Simulation summary

Q: What does HSE06 on r2SCAN geometries give for an O atom (bonded to 1 In, 1 Ga and 2 Zn; 3.42 Å from the defect) at interstitial H (charge +1; as a hydroxyl; nearest metals Zn at 2.3 Å, Ga at 2.4 Å, Zn at 2.5 Å, Ga at 2.6 Å and Zn at 3.1 Å) in amorphous oxide with a metal composition of In:Ga:Zn = 1:1:4 (remark: such values missed their lab check; a learned potential made the glass; includes a lasting rearrangement of the glass)?
A: The C_Q(¹⁷O) is -3.60 MHz.

Task: estimate the r2SCAN ΔSCF on r2SCAN+rVV10 geometries result for a surface Ru atom (bonded to 9 Ru, and to 2 C and Cr of the adsorbate; 0.2 Å above the adsorbate-free surface's top heavy atom; one of 3 alike) beside intact adsorbed Cr(CO)6 on clean Ru(0001) surface (at a coverage of 0.99/nm²) (remark: its lab check passed, but had no case like this; at best metastable, as a reacted form is lower).
Answer: Ru 3d5/2 BE (vs. E$_F$, one-point calibration to experiment) 279.71 eV, Ru 3d5/2 relative binding energy (substrate line set to zero) -0.28 eV, initial-state component of the Ru 3d5/2 binding energy shift with respect to the substrate line -0.25 eV and final-state (screening) contribution to the Ru 3d5/2 binding energy shift from the substrate line -0.03 eV

Task: estimate the RPBE//rev-vdW-DF2 result for the ligand-loss step in which adsorbed Al(CH$_3$CH(CH$_2$)CH$_3$)(Cp) sheds its CH$_3$CH(CH$_2$)CH$_3$ ligand, which stays adsorbed, leaving Al(Cp)*, on the Ni$_2$Al$_3$(10$\bar{1}$1) surface terminated by Al.
Answer: barrier height from the adsorbed reactant to the transition state 0.43 eV

Q: What does r2SCAN on r2SCAN+rVV10 geometries give for a C atom (bonded to 3 H and Si; one of 3 alike) of intact adsorbed SiHMe3 on TiO$_2$(101) (anatase, clean surface) (at a coverage of 0.86/nm²)?
A: The ground-state Bader charge of C is -0.73 e, the Q$_{Bader}$ of C (final state, incl. core-hole charge) is -1.42 e, the gain in QTAIM electron population of the adsorbate due to the core hole (exaggerates the charge transfer) is 0.07 and the range of initial-state C 1s core-level shifts among like atoms (max − min) is 0.14 eV.

Q: What does r2SCAN+rVV10 give for a C monomer on Re(0001) (remark: this method missed its lab check on barriers)?
A: The lowest hopping diffusion barrier is 0.477 eV.

Q: What does LAK on r2SCAN geometries give for a Ga atom (bonded to 4 O and 1 H; to 4 O without the defect; 1.88 Å from the defect) at interstitial H (charge -1; as H on metal; nearest metals Zn at 1.7 Å, Ga at 1.9 Å, Zn at 2.4 Å, Ga at 2.5 Å and In at 3.4 Å) in amorphous oxide with a metal composition of In:Ga:Zn = 1:2:1 (remark: such values missed their lab check; a learned potential made the glass; usually not the lowest form at this charge)?
A: The ⁷¹Ga quadrupole coupling constant (C_Q) is -20.9 MHz.

Task: estimate the HSE06 hybrid DFT result for C on O's site in cubic Sc2O3 in Ia-3 (remark: an unsure finite-size correction; the host's gap may be too narrow).
Answer: (+6/+4) charge transition level above the VBM 1.81 eV and (+6/+4) charge transition level below the CBM 3.90 eV

Task: estimate the HSE06 hybrid DFT result for V_O+H near the interface of the HfO$_2$/SiO$_2$/Si(001) stack (model 2) (2.6 Å inside the amorphous SiO$_2$ layer from interface 1, the top (001) Si face) (remark: one site in one model).
Answer: total spin magnetisation in charge state +1 0.00 μB, shortest interatomic distance from the H atom to a bonded neighbour, Si, charge state +1 1.477 angstrom and IAO charge on the hydrogen atom (q = +1) -0.22 e

Task: estimate the DLPNO-CCSD(T)/CBS//B3LYP-D4 plus ωB97M-V/SMD solvation with no outer waters and a literature proton hydration energy result for the aqueous equilibrium [Pt(SO4)(H2O)3] ⇌ [Pt(SO4)(OH)(H2O)2]⁻ + H⁺ (ligand, in any protonation state: sulfate) (remark: the same calculation in ωB97M-V/SMD missed its lab check; the method's mean absolute error on like measurements is 4.4 log units).
Answer: −log K$_a$ at 25 °C 3.0

Q: What does r2SCAN + Kubo-Greenwood on PBEsol geometries give for Mg randomly substituted for Ta in cubic Ta (elemental tantalum) in #229 (mean over directions with stationary atoms, 6.0 defects for every 100 sites of the host lattice)?
A: The ρ$_0$ is 31.1 micro-ohm cm and the specific residual resistivity of the defects ρ$_0$/c is 5.2 μΩ cm per % of sites.

Task: estimate the RPBE on r2SCAN geometries result for Pt migration by the vacancy mechanism in CuAl2 in I4/mcm (starting from Pt on Al's site and a vacancy of Al, whose lowest pair has Pt moved to Cu's site) (remark: not checked against measurements; the host rearranges differently round the pair and the lone vacancy).
Answer: solute–vacancy binding energy (positive = attractive) 0.41 eV

Q: What does HISS give for the (Cu$_{\mathrm{i}}$–C$_{\mathrm{O}}$) defect complex in low quartz (silicon(IV) oxide) (net spin moment: 1 μB for charge -2, 0 μB for charge -3, metastable defect configuration for charge -3) (remark: one charge is never the lowest (negative U); an unsure charge correction; such values missed their lab check)?
A: The emission FWHM at 0 K for hole capture in charge state -3 is 0.59 eV.

Task: estimate the HSE06 hybrid DFT result for a V$_{\mathrm{Zr}}$ center in tetragonal ZrSiO$_4$ (zirconium(IV) silicate) in #141 (net magnetization 2 μB (q = +2), 1 μB (q = +1)) (remark: the carrier changes its orbital on the way; a real capture probably passes through an excited state; such barriers missed their lab check, and real ones can be far lower).
Answer: Marcus barrier height for hole trapping at the defect with charge +1 0.03 eV

Task: estimate the r2SCAN on HSE06 geometries result for a W$_{\mathrm{Al}}$ center in wurtzite aluminium nitride in #186 (charge -1, spin 2, about Cs symmetry, nucleus: N with 3 Al at 1.83 to 1.86 Å and 1 W at 2.16 Å, 2.16 Å from the atom with the most spin, mean of 2 alike) (remark: sensitive to the k-mesh; in a test radical the isotropic part was over 25% off the all-electron value).
Answer: a$_{iso}$(¹⁴N) 5.49 MHz and axial part b of the ¹⁴N hyperfine interaction (A∥ = a$_{iso}$ + 2b) -0.45 MHz

Q: What does optB88-vdW//rev-vdW-DF2 give for the reaction N2H4* → 2 NH2* on Mo(110) precovered with 7.1 CO per nm² (1.12 nm² cell) (remark: the same calculation in rev-vdW-DF2 missed its lab check on clean surfaces' barriers; any barrier to entering the layer is left out)?
A: The TS energy vs. gas-phase reactant is -1.78 eV.

Task: estimate the PBE0-D3(BJ)//ωB97X-D3(BJ) result for the gas-phase dissociative ionization e⁻ + YH(tBu)2 → Y(tBu)2 + H⁺ + 2 e⁻ (remark: not checked against measurements).
Answer: thermodynamic threshold energy at 0 K 16.56 eV

Q: What does r2SCAN meta-GGA give for one He atom captured by the Ti monovacancy in tetragonal TiAlN$_2$ in #141 (He coordinated to 6 N, one Al atom shifted from its own site onto the Ti sublattice)?
A: The lowest of the three local vibrational mode energies of He (host atoms fixed) is 72 meV, the intermediate ħω of the three localized He modes in a rigid host lattice is 74 meV and the ħω_max of the three He modes (fixed host) is 81 meV.

Q: What does optB86b-vdW on r2SCAN geometries give for a Zr$_{\mathrm{Pd}}$ center in hexagonal Pd$_2$Si (dipalladium silicide) in #189 (lowest of the nonequivalent sites, elemental-reference or zero-vacancy-energy bounds for the rich limits, equilibrium with other compounds disregarded) (remark: not checked against measurements; the whole cell distorts, so it may depend on the cell's size)?
A: The solution energy of Zr under Pd-rich conditions, relative to bulk Zr is -0.32 eV and the solution energy of Zr under Si-rich conditions, relative to bulk Zr is -1.33 eV.

Task: estimate the ωB97M-V//ωB97X-D3(BJ) result for the gas-phase ligand exchange Si(OCH3)4 + SiH3N(CH3)2 → Si(N(CH3)2)(OCH3)3 + SiH3OCH3 (remark: not checked against measurements).
Answer: enthalpy change of the reaction at 298 K 5.0 kJ mol⁻¹, Gibbs free energy of the products relative to the reactants at 100 °C and 1 bar 3.3 kJ mol⁻¹, Gibbs free energy of the products relative to the reactants at 200 °C and 1 bar 2.7 kJ mol⁻¹, Gibbs free energy of the products relative to the reactants at 300 °C and 1 bar 2.1 kJ mol⁻¹ and Gibbs free energy of the products relative to the reactants at 400 °C and 1 bar 1.5 kJ mol⁻¹

Task: estimate the r2SCAN molecular dynamics result for the recoil ejection of Br from the surface of reconstructed OH-terminated amorphous InGaZnO$_4$ after substitution of OH by Br at an areal density of 0.9 nm⁻² (one trajectory with 4.526 eV imparted along the outward normal to the topmost atom, Br, held to the surface by 1 Br-In bond, 1.16 nm² surface cell at 0 K) (remark: a learned potential made the glass).
Answer: local magnetic moment in the atomic spheres of the Br at 16.3 fs 0.00 μB, local magnetic moment in the atomic spheres of the Br at 32.8 fs 0.00 μB, local magnetic moment in the atomic spheres of the Br at 52.3 fs 0.00 μB, local magnetic moment in the atomic spheres of the Br at 73.3 fs 0.00 μB, local magnetic moment in the atomic spheres of the Br at 97.3 fs 0.00 μB and local magnetic moment in the atomic spheres of the Br at 122.8 fs 0.00 μB

Task: estimate the HSE06 on r2SCAN geometries result for an O atom (of a hydroxyl; neighbours Ga at 1.92 Å (which has 4 O), Zn at 2.05 Å (4 O), Zn at 2.16 Å (4 O); H at 1.005 Å; 1.01 Å from the defect) at an O vacancy holding two H (charge +2; as one H on metal and a hydroxyl; the missing O was bonded to 4 Zn; nearest metals Zn at 1.8 Å, Zn at 2.1 Å, Zn at 2.7 Å, Zn at 2.9 Å and Ga at 3.5 Å) in amorphous oxide with a metal composition of In:Ga:Zn = 1:3:6 (remark: such values missed their lab check; a learned potential made the glass).
Answer: C_Q(¹⁷O) -4.41 MHz and electric field gradient asymmetry parameter 0.16

Q: What does r2SCAN meta-GGA give for an extra Ir atom in amorphous AlN (charge +3, mean over cells' lowest sites) (remark: a learned potential made the glass; charge or spin leaves the guest in some cells)?
A: The net Bader charge of Ir is 0.38 e and the net magnetic moment (spin) is 0.7 μB.

Q: What does HSE06 hybrid DFT give for the (Sc$_{\mathrm{Si}}$–As$_{\mathrm{Si}}$) defect complex in 4H-carborundum in #186 (4H polytype, charge +1, spin 1/2, on the hexagonal site of Si and the quasi-cubic site of Si, about Cs symmetry, nucleus: Si with 4 C at 1.86 to 1.88 Å, 1.86 Å from the atom with the most spin, mean of 2 alike) (remark: the isotropic part lacks core polarization)?
A: The isotropic hyperfine interaction with the ²⁹Si nucleus is 29.1 MHz and the axial spin-dipolar term b of the ²⁹Si A-tensor (A∥ = a$_{iso}$ + 2b) is 0.65 MHz.

Task: estimate the r2SCAN+rVV10 result for one chlorine atom on suspended monolayer 1H-WSe$_2$ with a single top-side selenium vacancy (remark: r2SCAN+rVV10 missed the one such barrier measured; bonds of the sheet break open; the atom probably desorbs more easily than it passes).
Answer: translocation barrier from the upper-side landing site 7.08 eV and permeation barrier from below, referenced to the landing site 5.10 eV

Task: estimate the HISS result for Cl interstitial in an amorphous In-Ga mixed oxide (In:Ga = 1:1 by moles of metal) (site-averaged, Fermi level at the conduction band minimum (n-type limit), ½Cl$_2$ reference) (remark: a learned potential made the glass; not checked against measurements).
Answer: formation energy in charge state -1 -1.08 eV

Q: What does collision-limit rate theory on PBE0-D3(BJ)//ωB97X-D3(BJ) give for the gas-phase ligand-exchange reaction TiH$_2$I$_2$ + AlH$_3$ → TiH$_3$I + AlH$_2$I (remark: not checked against measurements; no saddle was found, and the real rate may be far lower; the pair may be trapped as a complex)?
A: The upper bound on log10 k$_{HPL}$ at 100 °C (k in cm³/molecule/s) is -15.4, the upper bound on log10 k$_{HPL}$ at 200 °C (k in cm³/molecule/s) is -13.9, the upper bound on log10 k$_{HPL}$ at 300 °C (k in cm³/molecule/s) is -13.0 and the upper bound on log10 k$_{HPL}$ at 400 °C (k in cm³/molecule/s) is -12.3.

Task: estimate the optB86b-vdW on r2SCAN geometries result for Cr diffusion via vacancies in trigonal Ta$_2$N (tantalum heminitride) in #162 (substitutional on the Ta site, paired with V_Ta).
Answer: transition-state chromium magnetic moment 0 μB

Task: estimate the r2SCAN+rVV10 result for H_ad–Mn_Mo complex, free-standing 2H-phase MoSe$_2$ single layer (remark: the same atoms are lower as another defect; such values missed their lab check).
Answer: (+1/0) charge transition level above the VBM 0.33 eV, donor ionization energy (+1/0) 1.24 eV, ε(+1/0) vs. vacuum -5.25 eV, acceptor ionization energy (0/-1) 1.12 eV, (0/-1) charge transition level below the CBM 0.45 eV and ε(0/-1) vs. vacuum -4.46 eV

Task: estimate the rev-vdW-DF2//r2SCAN+rVV10 result for the reaction O-ZnCl* + H2O → O-Zn(OH)* + HCl (co-reactant's ligand exchange; following O-H* + ZnCl2 → O-ZnCl* + HCl; the grafted Zn is bonded to one O and one OH of the surface) on hydroxylated bixbyite In$_2$O$_3$(111) surface with a bridging OH density of 3.4 nm⁻² (surface supercell of 1.78 nm²) (remark: not checked against measurements).
Answer: adsorption energy before reaction (negative if bound) -1.19 eV, reaction energy ΔE, separated reactants → separated products 1.10 eV and reaction energy for the lowest-energy site found, between separated reactants and separated products 0.96 eV

Q: What does r2SCAN meta-GGA give for an O atom (bonded to 1 In and 3 Zn; 3.47 Å from the defect) (the lower in shift of 2 such) at an O vacancy with one H 4.2 Å away (charge -1; as H on metal; the missing O was bonded to 2 In and 2 Zn; the metals nearest to the vacant site are In at 1.6 Å, Zn at 2.0 Å, Zn at 2.5 Å, In at 3.1 Å and Zn at 3.3 Å) in amorphous indium zinc oxide with an atomic In:Zn ratio of 1:2 (remark: not checked against measurements; a learned potential made the glass; it may ionize in a larger cell; metals trap two of the electrons, and in HSE06 such forms are almost never as stable as charge +1; without the cell's charged background, about 0.2 eV higher per unit of positive charge; with the core hole its sign may differ)?
A: The ΔE$_B$(O 1s, initial state) with respect to the pristine-film O average is -0.39 eV and the defect-induced initial-state shift in the O 1s binding energy of the same atom is -0.40 eV.

Q: What does harmonic transition-state theory on rev-vdW-DF2 give for the reaction CH3CH(CH2)NC(CH3)NCH(CH3)CH3* → CH3CH(CH2)NC(CH2)NCH(CH3)CH3* + H* on Ni/Si-terminated NiSi(010) (axes b < a < c) (remark: this method missed its lab check on barriers; the surface itself rearranges)?
A: The lg(k$_{rev}$/s⁻¹) at 300 °C, site-normalised, unit coverages is 5.1.

Q: What does r2SCAN meta-GGA give for amorphous WSi$_2$ with one W atom replaced by K (avg. over sites) (remark: not checked against measurements; a learned potential made the glass)?
A: The substitutional formation energy referenced to bulk K and bulk W is 3.93 eV.